At the HSE06 on r2SCAN geometries level, an In atom (bonded to 4 O; 2.59 Å from the defect) at interstitial H (charge +1; as a hydroxyl; nearest metals In at 2.6 Å, In at 2.6 Å, Zn at 3.7 Å, Zn at 3.7 Å and Zn at 3.8 Å) in InGaZnO4 in a low-density amorphous state at 4.75 g/cm³ (remark: such values missed their lab check, which had only other elements; a learned potential made the glass; the sign means little, as η is near 1) shows a ¹¹⁵In NQCC (C_Q) of -221 MHz.